Calculated properties

HSE06 gives a Ge dangling bond (backed by two Si and one Ge) with added H near the interface of SiO2 on relaxed Si0.5Ge0.5(001) (1.4 Å into the Si0.5Ge0.5 from interface 1) (remark: one site in one model; shallow levels aren't counted; a lower structure may be missing) a q (E_VBM ≤ E_F ≤ E_CBM, Si₀.₅Ge₀.₅) of 0.00 e.
r²SCAN predicts that a threefold-coordinated Si atom (neighbors Ge, O and Si) with F added near the interface of HfO₂/SiO₂ on Si₀.₅Ge₀.₅(001) biaxially strained to match Si (0.6 Å into the Si0.5Ge0.5 from interface 1, the upper (001) face of Si0.5Ge0.5 against SiO2) (remark: one site in one model; shallow levels aren't counted; a lower structure may be missing) has a q (E_VBM ≤ E_F ≤ E_CBM, Si₀.₅Ge₀.₅) of 0.00 e.